First-principles data

At the DD-PBE0 on HSE06 geometries level, the Sb_Si-V_Si complex in Si (charge -2, spin 1/2, about D3d symmetry) (remark: probably depends on the cell's size; sensitive to the k-mesh) shows a N↑ − N↓ summed over all Sb atoms of 0.07 electrons and a N↑ − N↓ summed over all Si atoms of 0.93 electrons.